Simulation summary

Calculations on BaAg2Te2 (Pnma) with r²SCAN+rVV10 yield a D_calc of 6.79 g/cm^3, an energy above the lowest-energy combination of other phases of -22 meV per atom and a cohesive energy of the solid of 3.61 eV per atom. Calculations on TaNb2B4 (Immm) with r²SCAN yield a D_calc of 9.35 g/cm^3, an energy above the lowest-energy combination of other phases of 16 meV per atom, a cohesive energy of the solid of 7.31 eV per atom and a DOS at the Fermi level of 0.27 per eV per atom. Calculations on Ta2NbS6 (P-31m) with r²SCAN+D4 yield a D_calc of 6.04 g/cm^3, an energy above the lowest-energy combination of other phases of 29 meV per atom and a DOS at the Fermi level of 0.57 per eV per atom. With r²SCAN, we obtain for Li15Ge4 (I-43d) a D_calc of 2.15 g/cm^3, an energy above the lowest-energy combination of other phases of -11 meV per atom, a cohesive energy of the solid of 2.42 eV per atom and a DOS at the Fermi level of 0.33 per eV per atom. Calculations on ScTi2Al5 (I4/mmm) with revTPSS yield a D_calc of 3.46 g/cm^3 and a DOS at the Fermi level of 0.56 per eV per atom. With r²SCAN+rVV10, we obtain for GaAlTe3 (Cc) a D_calc of 5.06 g/cm^3, an energy above the lowest-energy combination of other phases of 2 meV per atom and a cohesive energy of the solid of 3.31 eV per atom. With r²SCAN+U, we obtain for PrY15Mo16O48 (Cm) a D_calc of 6.31 g/cm^3 and an energy above the lowest-energy combination of other phases of 2 meV per atom. Calculations on As16S17 (P1) with r²SCAN+rVV10 yield a D_calc of 3.38 g/cm^3, an energy above the lowest-energy combination of other phases of 27 meV per atom and a cohesive energy of the solid of 3.21 eV per atom. Calculations on Cu2VO3(AsO4) (Cc) with r²SCAN+U+rVV10 yield a D_calc of 4.34 g/cm^3 and an energy above the lowest-energy combination of other phases of 20 meV per atom. With r²SCAN, we obtain for zinc-blende beryllium polonide a D_calc of 7.14 g/cm^3, an energy above the lowest-energy combination of other phases of -121 meV per atom and a cohesive energy of the solid of 3.12 eV per atom. Experiment gives BePo (F-43m) a density of 7.3 g/cm³ (sphalerite). Calculations on LaBiOTe2 (P4/nmm) with optB86b-vdW yield a D_calc of 7.07 g/cm^3 and an energy above the lowest-energy combination of other phases of 75 meV per atom. With r²SCAN+U, we obtain for olivine-type lithium cobalt(II) phosphate a D_calc of 3.77 g/cm^3 and an energy above the lowest-energy combination of other phases of -4 meV per atom.